DFT results

PdGaF6 [P-1] | DFT-r2SCAN | electron mass (at 3° from c) 18 m_e | electron mass (at 17° from [110]) 31 m_e
Tc(CO)3(OH)·H2O [I-4, tetragonal] | r2SCAN+rVV10 | electron mass (in the ab plane) 2.0 m_e | electron mass (along c) 5.2 m_e
AcBeH5 [R-3c, rhombohedral] | DFT-r2SCAN | electron mass (in the ab plane) 2.0 m_e | electron mass (along c) 0.71 m_e
Cu5ScS4 [Immm, orthorhombic] | DFT-r2SCAN | electron mass (along a) 0.36 m_e | electron mass (along b) 1.7 m_e | electron mass (along c) 3.7 m_e
Sc2S2IBr [Pmm2, orthorhombic] | r2SCAN+rVV10 | electron mass (along b) 1.2 m_e | electron mass (along a) 2.7 m_e | electron mass (along c) 5.4 m_e
NH4(HCl)4Cl [I41/a, tetragonal] | r2SCAN+rVV10 | electron mass (in the ab plane) 0.50 m_e | electron mass (along c) 0.49 m_e
LaTiTaO6 [C2, monoclinic] | DFT-r2SCAN | electron mass (along c) 4.4 m_e | electron mass (normal to the bc plane) 9.2 m_e | electron mass (along b) 19 m_e
CsGa(SeO4)2 [P-3, trigonal] | DFT-r2SCAN | electron mass (in the ab plane) 0.55 m_e | electron mass (along c) 0.90 m_e